{"compound": "monoclinic Ge6SSe2Te3", "space_group": "C2/m, monoclinic", "method": "PBEsol", "volume [Å³/atom]": 23}